formula, symmetry, case, method, remark, result
indium disilicate, Fd3̄m, "[001], [110] shear strain component = +1.8%", PBEsol, -, strain energy 0.806 meV per atom; shear stress σ_s 1.495 GPa
NaSrHfNbO₆, F4̄3m, "+3% equibiaxial strain in (001), other strain components zero", PBEsol, -, strain energy 30.24 meV per atom; direction-averaged in-plane stress σ_ip (positive for tension) 11.78 GPa
La2Zr2O7, Fd-3m, +1.2% biaxial strain in the (111) plane, r2SCAN+SOC, -, strain energy 4.037 meV per atom; direction-averaged in-plane stress σ_ip (positive for tension) 3.679 GPa
ScHSSe, Cmc2₁, +3% (010) biaxial strain, r2SCAN+rVV10, -, strain energy 12.54 meV per atom; direction-averaged in-plane stress σ_ip (positive for tension) 3.010 GPa
copper zinc silicon selenide, Pmn2₁, +1% (010) biaxial strain, PBEsol, -, strain energy 1.633 meV per atom; direction-averaged in-plane stress σ_ip (positive for tension) 1.258 GPa
BaZrPd₂Sb₂, P3̄m1, +1.5% (0001) biaxial strain, MACE-MPA-0 (machine-learned potential), -, strain energy 4.734 meV per atom; direction-averaged in-plane stress σ_ip (positive for tension) 1.962 GPa
CuAg3Mo2Te8, F222, "+2% biaxial strain in the (010) plane, other dimensions held", rev-vdW-DF2, -, strain energy 4.552 meV per atom; direction-averaged in-plane stress σ_ip (positive for tension) 1.194 GPa
Ta₃W₂Mo₃, Pmmm, -1% (001) biaxial strain, MACE-MPA-0 (machine-learned potential), -, strain energy 5.897 meV per atom; direction-averaged in-plane stress σ_ip (positive for tension) -5.762 GPa
NiAgCuAl, Pmmm, +2% (001) biaxial strain, r²SCAN, doubtful, strain energy 6.477 meV per atom
RuNi₂Al₃, P3̄m1, "+1.5% equibiaxial strain in (112̄0), other strain components zero", MACE-MPA-0 (machine-learned potential), -, strain energy 6.990 meV per atom; direction-averaged in-plane stress σ_ip (positive for tension) 5.653 GPa
V2Cr3, I4/mmm, -3% biaxial strain in the (001) plane, PET-OMat-S (machine-learned potential), -, strain energy 30.77 meV per atom; direction-averaged in-plane stress σ_ip (positive for tension) -14.21 GPa
Hf₃C₂Sb, P6₃/mmc, +0.75% (0001) biaxial strain, SevenNet-l3i5 (machine-learned potential), -, strain energy 1.558 meV per atom; direction-averaged in-plane stress σ_ip (positive for tension) 2.061 GPa
Ga₄AlAs₂Sb₃, Imm2, -1% (100) biaxial strain, r²SCAN, -, strain energy 2.352 meV per atom; direction-averaged in-plane stress σ_ip (positive for tension) -1.375 GPa
Dy₂CuGa, P4/mmm, under uniaxial strain of -2.25% in the [001] direction, SevenNet-l3i5 (machine-learned potential), not the ground state, strain energy 1.754 meV per atom; uniaxial tensile stress (negative in compression) -1.162 GPa
double perovskite LiLa₂RuO₆, -, -1.2% (001) biaxial strain, SevenNet-l3i5 (machine-learned potential), -, strain energy 1.673 meV per atom; direction-averaged in-plane stress σ_ip (positive for tension) -1.759 GPa
LaSO, Cmce, -3.6% (010) biaxial strain, SCAN, -, strain energy 29.52 meV per atom; direction-averaged in-plane stress σ_ip (positive for tension) -6.902 GPa
Zr₄PSe₅, C2/m, "+2.4% equibiaxial strain in (001), other strain components zero", HSE06, -, strain energy 14.23 meV per atom; direction-averaged in-plane stress σ_ip (positive for tension) 3.898 GPa
rock-salt yttrium mononitride, -, under uniaxial strain of +1% in the [001] direction, PET-OMAD-S (machine-learned potential), -, strain energy 1.272 meV per atom; uniaxial tensile stress (negative in compression) 2.814 GPa
Ca₂Cd₃Cu₂, C2/m, +0.8% (001) biaxial strain, PET-OMat-S (machine-learned potential), -, strain energy 0.570 meV per atom; direction-averaged in-plane stress σ_ip (positive for tension) 0.498 GPa
Nb₂Co₂SiGe, P4̄m2, "under uniaxial strain of +2.4% in the [001] direction, other dimensions fixed", MS-PBEl, -, strain energy 8.672 meV per atom; uniaxial tensile stress (negative in compression) 7.801 GPa
Fe₂CoNi, P4/mmm, "-4.5% equibiaxial strain in (110), other strain components zero", MACE-MPA-0 (machine-learned potential), -, strain energy 72.04 meV per atom; direction-averaged in-plane stress σ_ip (positive for tension) -24.51 GPa
Cd₇ZnSeTe₇, R3m, +1% (0001) biaxial strain, Stillinger-Weber (force field), -, strain energy 1.753 meV per atom; direction-averaged in-plane stress σ_ip (positive for tension) 0.856 GPa
CdSnO3, R-3c, +2% biaxial strain in the (0001) plane, SevenNet-0+D3(BJ) (machine-learned potential), -, strain energy 10.21 meV per atom; direction-averaged in-plane stress σ_ip (positive for tension) 6.424 GPa
RuCoNi2Si8, R-3m, -2% uniaxial strain along [1-100], MACE-MPA-0 (machine-learned potential), -, strain energy 1.646 meV per atom; uniaxial tensile stress (negative in compression) -1.919 GPa